First-principles data

Calculations on Li₂FeAlO₄ (space group Pc, monoclinic) with r2SCAN+U shifted to the HSE06 gap yield a refractive index at long wavelengths of 1.74, an electronic permittivity of 3.04, a refractive index at 589 nm of 1.77, a birefringence at long wavelengths of 0.020, a birefringence at 589 nm of 0.023 and a Abbe number of 33.
With r2SCAN+U, we obtain for BaGa₃Cr₉O₁₉ (space group P6₃mc, hexagonal) an electrons per atom (filled shells, Cr 3d) of 4.1, a band centre from the valence band top (filled shells, Cr 3d) of -2.74 eV, an electrons per atom (filled shells, O 2p) of 5.0 and a band centre from the valence band top (filled shells, O 2p) of -4.16 eV.
Calculations on Li₂TlPuO₆ (space group R3, rhombohedral) with r2SCAN shifted to the HSE06 gap yield a refractive index at long wavelengths of 2.40, an electronic permittivity of 5.78, a refractive index at 589 nm of 2.62, a birefringence at long wavelengths of 0.015, a birefringence at 589 nm of 0.015 and an onset of direct absorption at 1 per μm of 2.64 eV.
With r2SCAN+rVV10, we obtain for C₂H₂KN₉ (space group P2₁/c, monoclinic) an electron mass (at 8° from a) of 24 m_e, an electron mass (at 8° from the normal to the ab plane) of 40 m_e and an electron mass (along b) of 43 m_e.